First-principles data

formula & space group & method & remark & electron band mass [m_e] \\
\hline
CaAg2Se2 & I4/mmm & MS2 & - & 0.12 \\
HfSe2Br2 & #2 & HLE17 & doubtful & 2.54 \\
Cd2Pb2SSe3 & #156 & LAK & - & 0.31 \\
Zn5S3TeSe & #1 & r2SCAN & - & 0.16 \\
Li2HgSiS2Se2 & #5 & PBEsol & - & 0.20 \\
ordered In0.8Al0.2P & #44 & r²SCAN-L & - & 0.10 \\
ZnSbO2F & #11 & rVV10 & - & 0.70 \\
ScInCl4Br2 & #5 & r²SCAN+D3(BJ) & - & 1.22 \\